Computed values

According to r2SCAN+SOC, MgCa2Sb2 (Cmc2_1, No. 36) (remark: The undoped crystal's own electrons and holes change the coefficient by 10 μV/K or more up to 10¹⁸ per cm³ at 900 K, and the second set's often at heavier doping and lower temperature too. Those values hang on the gap, and on giving electrons and holes the same relaxation time. r2SCAN usually makes a gap too narrow. HSE06 gives these bands a gap of 0.85 eV) has a ni(300 K) of 1e+13 per cm³.